Task: estimate the HISS + one-dimensional multiphonon theory with HSE06 coupling result for P_Hf in baddeleyite-type HfO₂ (μ_tot(q = 0) = 1 μB, μ_tot(q = -1) = 0 μB) (remark: one charge is never the lowest (negative U); such values missed their lab check badly, and real capture can be far faster).
Answer: electron capture cross section by direct multiphonon emission at 300 K for the defect in charge state 0 1.5e-19 cm²

Q: What does ωB97X-D3(BJ) give for gaseous Y(SH)⁺ (doublet, cation of: (sulfanyl)yttrium)?
A: The Y–S distance is 2.407 Å.

Task: estimate the r2SCAN result for an O atom (bonded to 1 Ga and 3 Zn; 3.20 Å from the defect) at an O vacancy holding one H (charge -1; as H on metal; the missing O was bonded to 1 In, 1 Ga and 2 Zn; nearest metals Zn at 1.9 Å, Zn at 2.1 Å, In at 2.7 Å, Ga at 2.7 Å and Zn at 3.1 Å) in amorphous form of InGaZnO₄ (remark: not checked against measurements; a learned potential made the glass; metals trap two of the electrons, and in HSE06 such forms are almost never as stable as charge +1; without the cell's charged background, about 0.2 eV higher per unit of positive charge; with the core hole its sign may differ).
Answer: O 1s BE shift (initial state only) vs. mean O BE of the defect-free film 0.49 eV and O 1s BE shift (initial state only, same atom, defective minus pristine) 0.03 eV

Q: What does r2SCAN + Landauer transport give for Cl at the Σ11 STGB (boundary plane (113), tilt axis [1-10]) in fcc Ir (taking the place of iridium atoms, 8.16 solute atoms per square nanometre) (remark: this method missed its lab check on pure metals' clean boundaries; the solute changed the boundary's structure; the solute may have parted the grains; may not be converged)?
A: The added area-specific resistance vs. the undoped boundary is 0.931 fΩ m², the resistance–area product (RA) is 1.22 fΩ m², the mean probability of electron backscattering at the interface is 71.2 % and the G/A (Landauer) is 0.5863 ×10¹⁵ S/m².

Task: estimate the r2SCAN-D4//ωB97X-D3(BJ) result for dissociative electron attachment to gas-phase C₆F₁₂O yielding CF₃CF₂C(O)C(CF₃)₂⁻ + F (parent molecule: perfluoro(2-methyl-3-pentanone)) (remark: not checked against measurements).
Answer: reaction threshold energy from thermochemistry at 0 K 0.15 eV

Q: What does ωB97M-V//ωB97X-D3(BJ) give for gaseous c-C4H2F6 (name: 1,1,2,2,3,3-hexafluorocyclobutane) (remark: probably too low, as the hole spreads too widely)?
A: The IP_vert is 11.90 eV.

Task: estimate the r2SCAN result for CoSi₂ (Fm-3m, cubic) (cubic fluorite, constant equitriaxial tension of 2 GPa plus stretching along [111], other σ components relaxed, Δσ and Δε taken from the equitriaxial state) (remark: the structure may change to another form before the highest stress).
Answer: lateral strain in the [1-10] direction at 22.5% elongation -4.9 %

Q: What does HSE06 ΔSCF give for a C atom (bonded to 4 Si at 1.88 to 1.93 Å; 0.7 Å into the 4H-SiC from the interface at the C face (000-1) of 4H-SiC) in a stack of nitrided SiO₂ on the 4H-SiC{0001} faces (remark: atoms' shifts narrowly missed their lab check; one small model of the interface)?
A: The C 1s core-electron binding energy shift (ΔCEBE), with the 4H-SiC interior average set to zero is 0.69 eV.

Q: What does LDA give for Lu,Ta-codoped polar orthorhombic Hf₀.₅Zr₀.₅O₂ (Pca2₁) with 6.25% Lu and 6.25% Ta on the cation sites (fully relaxed, single Hf₁₄Zr₁₄Lu₂Ta₂O₆₄ SQS)?
A: The one third of the trace of the static dielectric tensor at fixed strain is 23.0, the εa at fixed strain (static, long axis) is 20.4, the clamped static relative permittivity along b is 25.5 and the static dielectric tensor component ε33 at fixed strain, with 3 along the polar axis c is 23.0.

Q: What does RPBE on r2SCAN+rVV10 geometries give for a single Li atom on unsupported monolayer hexagonal BN with a one-ring, six-atom pore (remark: the same calculation in r2SCAN+rVV10 missed its lab check)?
A: The binding energy at the global-minimum site with respect to the free atom, positive if bound is 3.29 eV and the energy at the most stable site relative to an adatom on the pristine sheet is -3.35 eV.

Task: estimate the HSE06 on r2SCAN geometries result for the metal atom (of those within 4 Å) whose 1s level changes most at an O vacancy (charge +2) in amorphous In-Ga oxide (In:Ga = 3:1) (remark: such values missed their lab check, which had only other elements; a learned potential made the glass; some sites include a lasting rearrangement of the glass).
Answer: mean magnitude of the ¹¹⁵In quadrupolar coupling constant C_Q over 12 sites where that atom is In 245 MHz, ¹¹⁵In C_Q magnitude (min. of 12 In sites) 97 MHz, largest ¹¹⁵In NMR quadrupolar coupling magnitude C_Q among 12 sites where the atom in question is indium 436 MHz, ¹¹⁵In NQCC (C_Q) magnitude scatter (1σ, N = 12 In sites) 104 MHz, mean abs(C_Q) of ¹¹⁵In bonded to 5 O (7 sites) 265 MHz and mean abs(C_Q) of ¹¹⁵In bonded to 6 O (3 sites) 136 MHz

Q: What does DD-r2SCAN give for a nearest-neighbor V_O–V_Zr pair in zircon-type O₄SiZr (charge-state-specific ground-state geometry) (remark: not checked against measurements)?
A: The relaxation volume in charge state 0 is 5.1 Å³, the formation energy sensitivity to equibiaxial tensile strain in the (001) plane for the defect with charge 0, ∂E_form/∂ε is -25 meV/%, the strain derivative of the defect formation energy for uniaxial stress along [100] (tensile strain positive), charge state 0, minimum over defect orientations is -125 meV/% and the highest slope of formation energy vs. tensile strain among defect orientations, uniaxial stress along [100], charge 0 is 101 meV/%.

Task: estimate the HSE06 on r2SCAN geometries result for a Zn atom (bonded to 4 O; 3.11 Å from the defect) at interstitial H (charge -1; as H on metal; nearest metals Zn at 1.7 Å, In at 2.0 Å, In at 3.0 Å, Zn at 3.1 Å and In at 3.5 Å) in amorphous In-Ga-Zn oxide (In:Ga:Zn = 5:1:3) (remark: such values missed their lab check; a learned potential made the glass; usually not the lowest form at this charge; the sign means little, as η is near 1).
Answer: C_Q(⁶⁷Zn) -17.7 MHz

Task: estimate the optB86b-vdW on r2SCAN geometries result for Cuᵢ in Si₃Ti₅ (P6₃/mcm, hexagonal) (remark: not checked against measurements).
Answer: solution energy of Cu relative to bulk Cu 1.19 eV

Task: estimate the transition-state theory on r2SCAN+rVV10 result for the reaction MoO2Cl2 → MoO2Cl2* (between the inhibitors) at a full inhibitor layer of ethanethiol (bound by EtSH → C2H5S* + ½ H2; 5.9 per nm²) on bare Mo(110) surface (in-plane cell area 1.54 nm², pressure of the gas 10 Pa) (remark: not checked against measurements; from a constrained structure, not a true saddle; the adsorbed precursor is ionized, so this holds only at about one per cell; the inhibitors move aside, over an unknown barrier; the top may be a constrained point on the way into the layer; with estimated vibrations).
Answer: log10 of the net rate per site in s⁻¹ at 250 °C, for this reaction in the absence of competing ones 2.7, log10 of the net rate per site in s⁻¹ at 400 °C, for this reaction in the absence of competing ones 2.0 and log10 of the net rate per site in s⁻¹ at 550 °C, for this reaction in the absence of competing ones 1.6

Task: estimate the r2SCAN + Landauer transport result for the fcc Cu(111)/Cl (7.5 atoms/nm²)/fcc Cu(111) interface (bottom layer named first, in-plane close-packed rows parallel, upper lead aligned with lower lead) (remark: this method missed its lab check on sharp joins of pure metals; an idealized interface).
Answer: resistance–area product (RA) 3.69 fΩ m², mean probability of electron backscattering at the interface 80.5 % and G/A (Landauer) 0.2180 ×10¹⁵ S/m²

Q: What does ωB97M-V//r2SCAN+rVV10 give for the ligand transfer F* + Si(CH3)4 → CH3* + SiF(CH3)3, which hands CH3 to a top La atom (originally bonded to 9 F) on LaF₃(0001) slab (lateral cell area of 1.33 nm²) (remark: not checked against measurements; other bonds change too)?
A: The E_rxn, isolated reactants to isolated products is 1.35 eV and the energy of reaction from the isolated reactants to the adsorbed products, without desorption is 1.30 eV.

Task: estimate the CCSD(T)//ωB97X-D3(BJ) result for the gas-phase ion-pair formation e⁻ + NsBu2 → CH3CH2CH(CH3)NC(CH3)CH2CH3⁺ + H⁻ + e⁻ (parent molecule: di-sec-butylaminyl radical) (remark: not checked against measurements).
Answer: reaction threshold energy from thermochemistry at 0 K 8.58 eV

Task: estimate the HSE06 result for an O atom (bonded to 1 Zn at 1.89 Å, 1 Mg at 1.98 Å and 1 In at 2.05 Å; bonded to the added Mg; 2.1 Å into the amorphous InGaZnO4 from the interface) at Mg on Ga's site with added H (charge 0; 4.3 Å into the amorphous InGaZnO4 from the interface) in a stack of model 2 of an amorphous SiO₂ film on amorphous InGaZnO₄ (remark: one small model of the interface).
Answer: O IAO charge (ground state) -1.19 e

Q: What does transition-state theory on optB88-vdW//r2SCAN+rVV10 give for tetraisopropoxohafnium adsorbed on a full inhibitor layer of butanethiol (bound by BuSH → C4H9S* + ½ H2; 5.7 per nm²) on bare Ru(0001) surface (lateral cell area: 1.57 nm²) (remark: not checked against measurements; with estimated vibrations)?
A: The Arrhenius activation energy of molecular desorption at 250 °C is 1.01 eV, the common logarithm of k_des in s⁻¹ for the molecularly adsorbed species leaving intact at 150 °C is 7.8, the common logarithm of k_des in s⁻¹ for the molecularly adsorbed species leaving intact at 250 °C is 10.2 and the common logarithm of k_des in s⁻¹ for the molecularly adsorbed species leaving intact at 350 °C is 11.7.

Q: What does rev-vdW-DF2 give for 3R-stacked bilayer MoSe₂ (AbA BcB) (P⊥ = 0.5 GPa, sites bottom → top, anions uppercase) (remark: not checked against measurements)?
A: The ΔV (top vacuum − bottom vacuum) is -61.7 mV, the interlayer shear mode of rigid layers is 19.5 cm^-1, the interlayer breathing mode frequency in the rigid-layer approximation is 32.7 cm^-1, the energy spacing between the highest and second-highest valence bands at K is 68 meV and the site-averaged interlayer electrostatic potential difference φ_upper − φ_lower is -58.7 mV.

Q: What does r2SCAN on HSE06 geometries give for a nearest-neighbor Zr_Si–V_O pair in quartz (O₂Si) (P3₂21, trigonal) (charge +1, spin 1/2, about C1 symmetry, nucleus: O with 2 Si at 1.58 to 1.64 Å, 1.58 Å from the atom with the most spin) (remark: this charge is never the stable one; in a test radical the isotropic part was over 25% off the all-electron value)?
A: The ¹⁷O A_iso is -40.5 MHz and the ¹⁷O dipolar hyperfine coupling T (A∥ = a_iso + 2T) is -12.4 MHz.

Q: What does harmonic transition-state theory on rev-vdW-DF2 give for the elementary step W(C₂H₅)F₄* + * → W(C₂H₅)F₃* + F* on W(110) (remark: this method missed its lab check on barriers; no saddle, as the path falls straight to the products)?
A: The base-10 logarithm of the forward reaction rate constant in s⁻¹ at 200 °C is 12.7, the base-10 logarithm of the forward reaction rate constant in s⁻¹ at 300 °C is 12.7, the base-10 logarithm of the forward reaction rate constant in s⁻¹ at 400 °C is 12.8 and the lg(k_rev/s⁻¹) at 300 °C, site-normalised, unit coverages is 8.0.

Task: estimate the r2SCAN result for an O atom (neighbours Ga at 1.83 Å (which has 3 O), Ga at 1.87 Å (4 O), Zn at 2.04 Å (4 O); 1.96 Å from the defect) at an O vacancy holding one H (charge 0; as H on metal; the missing O was bonded to 2 Ga and 1 Zn; nearest metals Zn at 1.9 Å, Ga at 1.9 Å, Ga at 2.3 Å, Zn at 3.3 Å and Ga at 3.3 Å) in a-Ga-Zn-O (cation ratio Ga:Zn = 1:1) (remark: a learned potential made the glass; this form is never the stable one in HSE06).
Answer: s-orbital spin population in the atom's PAW sphere 0.005 electrons and p-projected spin density integrated over the atomic PAW sphere 0.077 electrons

Task: estimate the transition-state theory on rev-vdW-DF2//r2SCAN+rVV10 (no better than guessing on published processes) result for the initial uptake of RuO4 after the inhibitor HCOOH (100 Pa; a layer with a one-molecule gap in each cell wherever it stays) on uncovered TiN(100) compared with amorphous SiO₂ having an OH density of 4.1 nm⁻² (P_prec = 10 Pa) (remark: this method missed its lab check on sticking probabilities; first steps on ideal surfaces, not a film's selectivity; one patch of a glass that a learned potential made; the slab has a lower form; this approach missed its lab check on selectivity; uptake on SiO2 may be too low; uptake on TiN(100) may be too high).
Answer: log10 of the uptake rate on TiN(100) over that on SiO₂ at 150 °C 6.9, log10 of the uptake rate on TiN(100) over that on SiO₂ at 250 °C 6.3 and log10 of the uptake rate on TiN(100) over that on SiO₂ at 350 °C 6.2

Task: estimate the PBEsol ΔSCF on r2SCAN geometries result for a nearest-neighbor N_O–V_O pair in zircon-type HfO₄Si (charge -1, atom: O with 1 Si at 1.64 Å and 2 Hf at 2.08 to 2.29 Å, 2.5 Å from the defect) (remark: such values missed their lab check).
Answer: binding-energy shift of the O 1s photoemission peak from its position in the defect-free material -0.64 eV

Task: estimate the RPBE on r2SCAN geometries result for Y on Ti's site in amorphous TiN (mean over sites) (remark: not checked against measurements; a learned potential made the glass; sites were chosen for an easy hop of the host's atom).
Answer: binding energy of the solute–V_Ti pair at neighbouring sites (positive = bound) 0.34 eV, energy barrier for hopping into an adjacent Ti vacancy 0.91 eV and ΔQ relative to Ti self-diffusion (ΔEm − Eb, vacancy mechanism, Eb > 0 for attraction) -0.58 eV

Q: What does HSE06 (relaxed in HSE06) give for N on O's site in amorphous Ga-Zn oxide (Ga:Zn = 2:1) (at an O site originally bonded to Ga at 1.89 Å, Ga at 1.93 Å, Ga at 1.96 Å, Fermi level at the conduction band minimum, against ½N2 and ½O2) (remark: a learned potential made the glass; not checked against measurements, and a related check on crystals missed; one site in one model; includes a lasting rearrangement of the glass)?
A: The E_f (q = +1) is 5.94 eV and the E_f (q = -1) is 2.95 eV.

Q: What does r2SCAN give for an O atom (bonded to 2 In, 1 Ga and 1 Zn; to 2 In and 1 Zn without the defect; 3.57 Å from the defect) at interstitial H (charge +1; as a hydroxyl; nearest metals In at 2.6 Å, In at 2.8 Å, Ga at 2.8 Å, In at 2.9 Å and Ga at 3.1 Å) in non-crystalline In–Ga–Zn oxide with [In]:[Ga]:[Zn] = 2:1:1 (remark: such values missed their lab check; a learned potential made the glass)?
A: The ¹⁷O quadrupolar coupling constant C_Q is 1.20 MHz and the EFG tensor asymmetry is 0.86.

Q: What does LDA give for a perovskite cell of 8 CaTiO₃ units with 2 of its titanium atoms replaced by tin (single stress-free SQS, space group P21, pseudocubic axes a ≤ b ≤ c, single-domain response at 0 K and constant strain) (remark: the same calculation in r2SCAN+rVV10 missed its lab check; the cell is polar, so this may be a frozen ferroelectric's response; r2SCAN+rVV10 overestimates undoped CaTiO3's permittivity)?
A: The εr along b between E = −1 and +1 MV/cm is 100, the induced polarisation along the b axis at 1 MV/cm is 8.77 μC cm⁻² and the b-axis energy storage density (ESD) at 1 MV/cm is 3.33 J/cm³.

Q: What does LAK on r2SCAN geometries give for a Ga atom (bonded to 4 O; to 5 O without the defect; 2.91 Å from the defect) at interstitial H (charge -1; as a hydroxyl; nearest metals In at 2.4 Å, In at 2.5 Å, Ga at 2.9 Å, Ga at 2.9 Å and In at 3.1 Å) in non-crystalline In–Ga–Zn oxide with [In]:[Ga]:[Zn] = 4:2:3 (remark: such values missed their lab check; a learned potential made the glass; it may ionize in a larger cell; metals trap two of the electrons, and in HSE06 such forms are almost never as stable as charge +1; includes a lasting rearrangement of the glass; the sign means little, as η is near 1)?
A: The ⁷¹Ga C_Q is 16.7 MHz.

Task: estimate the scalar-relativistic r2SCAN result for an isolated pair of neutral V and Cs atoms (lowest electronic state found, relative to the separate atoms) (remark: not checked against measurements; r2SCAN's free V atom has a configuration that isn't the lowest in CCSD(T)).
Answer: interaction energy at a separation of 1 Å 177.1 eV, interaction energy at a separation of 1.1 Å 116.5 eV, interaction energy at a separation of 1.2 Å 78.48 eV, interaction energy at a separation of 1.3 Å 53.34 eV, interaction energy at a separation of 1.4 Å 35.99 eV and interaction energy at a separation of 1.5 Å 24.35 eV